First-principles data

PBE0-D3(BJ) on r²SCAN+rVV10 geometries gives the reaction Si-N + H2 → Si-H + H-N of one molecule with one Si-N bond in non-crystalline Si3N4 (mean value for 3 representative bonds) (remark: barely checked against measurements; a learned potential made the glass; probably about 0.2 eV too low, to judge by coupled cluster on molecules; many such bonds gave no path; at some sites the attacked bond doesn't fully break) an energy of the transition state with respect to the separated reactants (free molecule and glass) of 2.17 eV and an activation energy relative to the molecule's lowest-energy state next to the bond of 1.37 eV. DFT (r2SCAN) gives zinc blende Al0.75Sc0.25N with Mg on 12.5% of the cation sites and compensating vacancies on 4.17% of the N sites (stress-free, one quasi-random Al30Sc12Mg6N46 cell) (remark: not checked against measurements) an energy referenced to the wurtzite polymorph of 115.3 meV per formula unit. r²SCAN+rVV10 predicts that the reaction H* + H* → H2(g) (recombinative desorption) at neighbouring atoms of two dimers in one row (Si-H and Si-H) on hydrogen-terminated Si(001)-2×1 surface with one arsenic atom just beneath the reaction site (2.36 nm² slab cell) has a d(H–H) at the TS (bond formed) of 0.95 Å, a transition-state interatomic distance of the Si–H bond broken in the reaction, smaller of two values of 1.85 Å, a TS bond length of the longer of the two Si–H bonds that are cleaved of 1.85 Å and a lower bound on the imaginary mode frequency at the first-order saddle point of 616 cm⁻¹. PBEsol (partly with r²SCAN force constants) + T-matrix and Boltzmann transport predicts that Mn_{Si} in 4H-silicon carbide (P63mc, no. 186) (orientation-averaged, quasicubic silicon position in the 4H lattice, net charge +1, 2 unpaired e⁻, defect conc. 1 x 10^20 cm^-3, free-carrier scattering not included) (remark: the same calculation in r2SCAN missed its lab check on dopants that give free carriers; the defect's scattering is probably a little low; leaves out scattering by the defect's spin or reorientation; from a small supercell, whose images affect the defect strongly) has a lattice thermal conductivity (LTC) at T = 200 K of 402 W/(m·K), a lattice thermal conductivity (LTC) at T = 400 K of 161 W/(m·K) and a lattice thermal conductivity (LTC) at T = 600 K of 107 W/(m·K). DFT (r2SCAN) predicts that m-phase HfO2 (P21/c), Al dopant at 6.25% of cation sites, O vacancies at 1.56% (charge-compensating) and 1.56% (uncompensated) of O sites (fully relaxed, single Hf30Al2O62 SQS) (remark: not checked against measurements) has a relative energy with respect to the ferroelectric Pca2_1 phase of -39.8 meV per formula unit. PBE0-D4//rev-vdW-DF2 gives gaseous In2(C7H10F6NO2)2(Me)4 in the saturated vapor over solid In2(C7H10F6NO2)2(Me)4 (C7H10F6NO2 has SMILES COCCNCC([O-])(C(F)(F)F)C(F)(F)F) (molecular crystal, space group P21/c, 2 formula units per primitive cell) (remark: the same calculation in rev-vdW-DF2 missed its lab check on differences between like compounds; melting and decomposition are ignored; this method overstates metal-organics' vapor pressures, on average over tenfold) a mole fraction at the temperature giving a vapor pressure of 1 Torr of 0.077. HSE06 on r²SCAN geometries predicts that an In atom (neighbours O at 2.12, 2.16, 2.17, 2.22, 2.24 and 2.27 Å; nearest metal Zn at 3.23 Å; 4.0 Å from the defect) at interstitial H (charge 0; as H on metal; nearest metals Zn at 1.9 Å, In at 2.0 Å, Ga at 2.6 Å, In at 2.9 Å and Zn at 3.0 Å) in amorphous 3:1:2 indium-gallium-zinc oxide (remark: a learned potential made the glass; the structure isn't a minimum in HSE06; this method's Ga and In couplings were 30 to 70% too small in two measured radicals; the isotropic part lacks core polarization; this form is never the stable one in HSE06) has an isotropic hyperfine parameter a for In-115 of -40.1 MHz, a principal value of A(¹¹⁵In) with the smallest magnitude of -39.5 MHz, a ¹¹⁵In HFCC (intermediate-magnitude principal component) of -40.1 MHz and a principal ¹¹⁵In hyperfine coupling constant of greatest magnitude of -40.8 MHz. r²SCAN on r²SCAN+rVV10 geometries predicts that an O atom (bonded to H and C) of intact adsorbed EtCOOH on CoSi2(111) (bare, Si-Co-Si termination) (at a coverage of 0.91/nm²) (remark: at best metastable, as a reacted form is lower) has a Q_Bader of O (ground state) of -1.24 e, a q_Bader(O) with the core hole (hole charge included) of -0.79 e and a Bader electron gain ΔN of the adsorbate in response to core ionization (overestimates the transferred charge) of 0.75. PBEsol on rescaled r²SCAN geometries gives an isolated 0.77 nm thick (100) slab of nickel monosilicide (Pnma, no. 62) (conduction along [001] at 300 K, slab of 12 atomic layers cleaved to leave Si 0.87 Å above the underlying Ni plane on each face, ordered array of 5.4 H adatoms per nm² on the upper face) (remark: not checked against measurements) a width-normalized ballistic conductance of 4.93 G₀/nm, an area-normalized ballistic conductance of 0.499 ×10¹⁵ S/m², a Sharvin conductance per unit area relative to the bulk value of 0.976, a conductivity relative to bulk at the same constant relaxation time of 0.341 and a fraction of the adsorbate-free film's ballistic conductance along the same lattice direction of 1.19. hybrid DFT (HSE06) gives a nearest-neighbor V_{C}–B_{C} pair in cubic diamond (carbon) (minimum-energy configuration at every charge state) (remark: it may have changed its form) a charge transition level ε(0/-1) relative to the VBM at -2% biaxial strain in the (001) plane, most favorable defect orientation of 1.743 eV. ωB97M-V//ωB97X-D3(BJ) predicts that the gas-phase dissociation Si(NMe2) → Si + NMe2 (remark: not checked against measurements) has a D_0 of 3.94 eV. DFT (r2SCAN) gives interstitial H near the interface of orthorhombic Hf0.5Zr0.5O2(100) on amorphous SiO2 (4.1 Å into the orthorhombic Hf0.5Zr0.5O2 from interface 1, bonded to 1 O at charge +1, bonded to 1 Hf + 1 Zr at charge -1) (remark: one site in one model; the H stays a proton, with its electrons on the stack's own atoms; the same calculation in HSE06 missed its lab check) a spacing of the (q/q−1) and (q+1/q) charge transition levels, U_eff = ε(q/q−1) − ε(q+1/q), at q = 0 of -2.53 eV. HSE06-D3(BJ)//r²SCAN+rVV10 predicts that the reaction Ga(CH3)* + F* + Al(CH3)3(g) → Ga(CH3)2* + AlF(CH3)2(g) at the added Ga atom (originally bonded to 6 F) on GaF3(01-12) carrying one additional GaF3 formula unit (lateral cell area of 2.01 nm²) (remark: not checked against measurements; a state may be metastable) has an energy change on ligand uptake of -1.05 eV. a mean-field microkinetic model on r²SCAN+rVV10//rev-vdW-DF2 (worse than guessing on published processes) predicts that the thermal ALD cycle Mo(CO)6 / purge / (CH3)2NNH2 / purge for Mo on Mo(110) (doses: 10 Pa for 2 s then 100 Pa for 10 s, with 5 s purges) (remark: this model missed its lab check; the model has no sink for the precursor's carbon, so any that stays limits growth; saturation is unsure, as dense layers rebuild the surface; no growth of Mo, with solid MoC favoured; that may be false, as this functional puts deposition too far uphill) has a net Mo GPC at 100 °C of 0.0061 atoms/nm². PBE0-D3(BJ)//ωB97X-D3(BJ) predicts that the gas-phase ion-pair formation e⁻ + CuF(vtms) → CuF⁻ + SiMe3(vinyl)⁺ + e⁻ (vtms: vinyltrimethylsilane) (remark: not checked against measurements) has a thermochemical threshold at 0 K of 9.63 eV. B2GP-PLYP-D3(BJ)//ωB97X-D3(BJ) gives e + SiClBrI → Cl + SiBrI+ + 2e (dissociative ionization, gas phase) (remark: not checked against measurements) a thermochemical threshold at 0 K of 11.75 eV.